Simulation summary

B3LYP gives Ca2VN3 (space group C2/c) a calculated minimum vertical band gap of 3.319 eV.
DFT-PBEsol predicts that Mg5O7Zn2 (space group R-3m) (ε_[11-20] = -0.75%, uniaxial) has a calculated minimum vertical band gap of 3.150 eV.